Simulation summary

According to r2SCAN+rVV10, Br8KNaNp2 (P-1, triclinic) has a volume of 35.3 Å³ per atom.
At the r²SCAN level, Hf6ON (R-3) (remark: metallic, and in good metals electrons carry most of the heat) shows a bulk over shear modulus of 1.79, a longitudinal sound speed of 4.58 km/s, a transverse sound speed of 2.59 km/s, a mean sound speed of 2.88 km/s, a Debye temperature of 332 K and a minimum lattice thermal conductivity of 0.81 W/(m K).
At the r²SCAN level, CuEu2N2 (I4/mmm, tetragonal) shows a formation energy of -0.94 eV per atom.
At the r²SCAN level, FO3PZn (P-1, triclinic) shows an electron effective mass of 0.54 electron masses.
According to r²SCAN, AlLaO8P2 (P-3, trigonal) has a volume of 11.6 Å³ per atom.
At the r²SCAN level, Al2CuMgPd2Y3 (Amm2, orthorhombic) shows an elastic constant (C11) of 118 GPa, an elastic constant (C12) of 77.7 GPa, an elastic constant (C13) of 77.8 GPa, an elastic constant (C22) of 129 GPa, an elastic constant (C23) of 52.9 GPa and an elastic constant (C33) of 125 GPa.
According to r2SCAN+rVV10 shifted to the HSE06 gap, C8H16Cl3N4S2Sb (P-1) has an onset of direct absorption at 1 per μm of 3.91 eV, a theoretical onset above band gap of 0.10 eV, an onset of direct absorption at 10 per μm of 3.94 eV, a direct absorption at 589 nm of 0.00 per μm and an efficiency of an ideal solar cell 0.5 μm thick by direct absorption of 0.1 %.
At the r2SCAN+U shifted to the HSE06 gap level, Fr3CaMn2F9 (P-3m1) shows an onset of direct absorption at 1 per μm of 6.91 eV, a theoretical onset above band gap of 0.97 eV, an onset of direct absorption at 10 per μm of 7.74 eV, a direct absorption at 589 nm of 0.00 per μm and an efficiency of an ideal solar cell 0.5 μm thick by direct absorption of 0.0 %.